According to MACE-MPA-0 (machine-learned potential), monoclinic Ca4CdAu3Zn8 intermetallic (space group Cm, monoclinic) has a shear modulus (Hill average) of 23.33 GPa, a Young's modulus (Hill average) of 60.94 GPa, a highest zone-centre vibration of the computed cell of 177.6 cm⁻¹, an energy of mixing from CaAuZn2 and CaCdZn2 in the Cmcm structure of 5.166 meV/atom, a Poisson's ratio (Hill average) of 0.306 and a longitudinal speed of sound in a polycrystal of 3.435 km/s.
At the MEAM (force field) level, orthorhombic Cr5Co intermetallic (space group Cmmm, orthorhombic) shows a shear modulus (Hill average) of 78.20 GPa, a Young's modulus (Hill average) of 206.1 GPa, a Poisson's ratio (Hill average) of 0.318, a longitudinal speed of sound in a polycrystal of 6.212 km/s, a transverse speed of sound in a polycrystal of 3.211 km/s and an elastic Debye temperature of 472.3 K.
At the PET-OMAD-S+D3(BJ) (machine-learned potential) level, trigonal beryllium zinc telluride BeZn2Te3 (space group P3m1, trigonal) shows a shear modulus (Hill average) of 27.28 GPa, a Young's modulus (Hill average) of 70.60 GPa, a Poisson's ratio (Hill average) of 0.294, a longitudinal speed of sound in a polycrystal of 4.028 km/s, a transverse speed of sound in a polycrystal of 2.176 km/s and an elastic Debye temperature of 246.9 K.
According to DFT-PBEsol, tetragonal rubidium gold oxide RbAuO (space group I4/mmm, tetragonal) has a shear modulus (Hill average) of 12.60 GPa, a Young's modulus (Hill average) of 33.09 GPa, an elastic constant C11 of 55.01 GPa, an elastic constant C12 of 23.53 GPa, an elastic constant C13 of 13.63 GPa and an elastic constant C33 of 54.65 GPa.